Q: What does transition-state theory on optB88-vdW//r2SCAN+rVV10 give for tris(tert-butoxy)(hydroxy)silane adsorbed on a full inhibitor layer of (dimethylamino)trimethylsilane (bound by SiMe3(NMe2) + H* → SiC3H9* + C2H7N; 2.8 per nm²), less one molecule per cell, on amorphous SiO₂ with 4.1 OH/nm² (surface cell area 1.45 nm², p = 10 Pa) (remark: not checked against measurements; one patch of a glass that a learned potential made; the slab has a lower form; with estimated vibrations)?
A: The log10 of the equilibrium fractional coverage of the molecular (non-dissociated) precursor state at 250 °C, ignoring its reactions is -4.1.